low-density amorphous InGaZnO4 (4.75 g/cm³), Ga atom (bonded to 4 O; 2.05 Å from the defect) at an O vacancy (charge 0; the missing O was bonded to 2 Ga and 1 Zn; nearest metals Ga at 2.1 Å, Ga at 2.4 Å, Zn at 2.6 Å, In at 3.6 Å and In at 3.6 Å) by DFT-r2SCAN (remark: not checked against measurements; a learned potential made the glass; with the core hole its sign may differ) -> initial-state chemical shift of the Ga 1s binding energy from its mean in the defect-free film 0.52 eV, Ga 1s binding energy shift in the initial-state approximation, relative to the same atom without the defect 0.06 eV